Calculated properties

PBEsol predicts that ZnTlAlS3Te (P1, #1) (remark: doubtful) has an average high-frequency dielectric constant of 9.855 and a n_∞ (orientational average) of 3.139.

HSE06 predicts that Ag4Ti2S2Te3Se (P1, #1) has a mean atomic volume of 27.4 Å3/atom.

HSE06 predicts that ZnCdGa4O8 (C2/m, #12) has an enthalpy of formation of -1.70 eV per atom.

MACE-MPA-0 (machine-learned potential) gives Au3Zn (P-6m2, #187) a compression modulus of 117 GPa.

PBEsol gives SrLaAu2Ga2 (P-3m1, #164) an enthalpy of formation of -0.71 eV per atom.

HSEsol+SOC predicts that TaNbPt2Pd8 (C2/m, #12) (uniaxial strain ε = +3% along [100]) has a computed electronic band gap of 0.00 eV.

r²SCAN predicts that Ca4GeP (P4/mmm, #123) has a phonon-limited basal-plane resistivity at 300 K of 59.57 μΩ cm, a phonon-limited resistivity along the c axis at 300 K of 46.57 μΩ cm, a λ of 0.295 and a mean free path of electrons at 300 K of 5.870 nm.

SevenNet-l3i5 (machine-learned potential) gives Au2Ag2SnSb (I4mm) a G_H of 15.35 GPa, a VRH-averaged elastic modulus E of 43.56 GPa, an elastic stiffness coefficient c11 of 107.8 GPa, an elastic stiffness coefficient c12 of 84.54 GPa, an elastic stiffness coefficient c13 of 77.29 GPa and an elastic stiffness coefficient c33 of 112.3 GPa.

rVV10 gives SbSeCl (P21/m, #11) (keeping the AsSeCl lattice) a mean nearest-neighbour distance of 2.780 Å and an average distance from the Sb site to its 6 nearest neighbors of 2.823 Å.

rev-vdW-DF2 predicts that RbAuClF2 (C2/m) has a m_e* of 4.23 mₑ.

PET-OMAD-S (machine-learned potential) gives In6PAs5 (C222, #21) an elastic-constant Debye temperature T_D of 241.3 K.

r²SCAN+D3(BJ) predicts that Ti3Te2 (I4/mmm, #139) (keeping the Hf3Te2 lattice) has a mean nearest-neighbour distance of 2.826 Å and a mean radius of the first coordination shell around the titanium site of 3.126 Å.

HSE06 predicts that Sn5GeSi2C2 (Cm, #8) has an enthalpy of formation of 0.54 eV per atom.

HSE06 gives HgSiN2 (I-42d, #122) (keeping the CdSiN2 lattice) a computed min. direct gap of 2.518 eV.

r²SCAN predicts that Ba2AuO2F (R-3m) (remark: without LO-TO splitting) has a maximum zone-center phonon frequency (no LO-TO splitting) of 587 cm-1.

HSE06 predicts that RbCN (Pmmn, #59) (remark: doubtful) has a m_e* of 1.15 mₑ.